DFT results

According to GGA-PBEsol, CsMn2P2 in I4/mmm has a formation energy from the elements of -0.52 eV per atom.